DFT results

formula	space group	method	remark	ΔE_mix vs. Fdd2 Ag2O3 and Fdd2 Ag2S3 [meV/atom]
Ag4S3O3	P1	AM05	doubtful: it includes the strain energy of another functional's geometry	30.18
Ag4S5O	C2	r2SCAN	doubtful: the cell and its end members may not have kept one structure	26.46